Calculated properties

LDA predicts that chalcopyrite MgSiN2 (under biaxial strain of -1.2% in the (001) plane) has a strain energy per atom of 1.631 meV per atom and a mean biaxial stress (tension positive) of -2.101 GPa.